Computed values

Task: estimate the BEEF-vdW result for the (11-20) surface of SrMnTeO6 (space group P312) (7.6 Å film) (remark: doubtful: it includes the strain energy of another functional's geometry).
Answer: surface energy γ 1.16 J/m2

Q: What does r²SCAN give for the (100) surface of Pd7Au5 (space group C2/m) (6.4 Å film)?
A: The surface energy γ is 1.38 J/m2.